{"formula": "Pb3CdTe4", "sg": "Pmmm", "case": "-1% biaxial strain in the (001) plane", "xc": "DFT-r2SCAN", "unit cell dimension a [Å]": 4.482, "unit cell dimension b [Å]": 6.411, "c-axis lattice parameter [Å]": 9.123, "ρ [g/cm3]": 7.882, "nearest-neighbor distance averaged over all atoms [Å]": 3.149, "d_min(Cd–first shell) [Å]": 3.082}
{"formula": "HfTeS4", "sg": "C2/m", "xc": "rVV10", "remark": "without LO-TO splitting", "highest phonon wavenumber at q = 0 (without LO–TO splitting) [cm-1]": 310}
{"formula": "Hf3ZrC2S2", "sg": "P3m1", "xc": "DFT-PBEsol", "ΔH_f [eV per atom]": -1.46}
{"formula": "Co4Al4SiGe", "sg": "C2/m", "xc": "DFT-r2SCAN", "ρ [g/cm3]": 5.702, "nearest-neighbor distance averaged over all atoms [Å]": 2.379, "unit cell dimension a [Å]": 11.91, "unit cell dimension b [Å]": 3.901, "c-axis lattice parameter [Å]": 6.766, "lattice angle β of the conventional cell [deg]": 124.6}
{"formula": "Nb2MoRu9", "sg": "P-3m1", "xc": "DFT-HSE06", "computed bandgap energy [eV]": 0.00}
{"formula": "zinc-blende SiGe", "sg": "F-43m", "xc": "DFT-PBEsol", "G_H [GPa]": 57.32, "E_VRH [GPa]": 139.1, "second-order elastic constant C11 [GPa]": 138.1, "second-order elastic constant C12 [GPa]": 52.47, "second-order elastic constant C44 [GPa]": 69.67}
{"formula": "Mg2Hg4Te3Se3", "sg": "P1", "xc": "DFT-HSE06", "atomic volume [Å^3/atom]": 31.5}
{"formula": "MgCuSi", "sg": "P4/nmm", "xc": "DFT (LDA)", "atomic volume [Å^3/atom]": 15.1}
{"formula": "ordered Cd0.5Hg0.25Zn0.25Se", "sg": "R3m", "xc": "optB88-vdW", "computed bandgap energy [eV]": 0.00}
{"formula": "Sr2SnO2SeS", "sg": "Cm", "case": "+1% biaxial strain in the (100) plane", "xc": "SCAN0", "computed minimum direct band gap [eV]": 4.055}
{"formula": "rock-salt cadmium(II) selenide", "case": "-2% biaxial strain in the (001) plane", "xc": "AM05", "mean density of states in a window of roughly ±0.2 eV centred on E_F [states/eV per atom]": 0.248, "avg. Fermi velocity v_F [10⁵ m/s]": 4.362}
{"formula": "ordered Mg0.5Zn0.5Sr", "sg": "P4/mmm", "xc": "DFT-r2SCAN", "ΔH_f [eV per atom]": -0.10}